Calculated properties

A top In atom (originally bonded to 3 O and 3 F) carrying 2 Me2amd (the surface has 2 F fewer; Me2amd = N,N'-dimethylacetamidinate) on fluorinated (111)-oriented slab of bixbyite In$_{2}$O$_{3}$ with 3.4 × 10¹⁴ fluorine atoms per cm² (A = 1.78 nm² per surface cell) was studied in r²SCAN+rVV10 (remark: a state may be metastable), where its atoms-in-molecules (AIM) Bader charge of In equals 1.90 e, its summed ligand Bader charge equals -0.98 e, its distance the In atom is displaced outwards equals 0.30 angstrom, its smallest bond length linking the indium atom to the surface equals 2.13 angstrom and its remaining back-bond count of the In atom to the surface equals 4.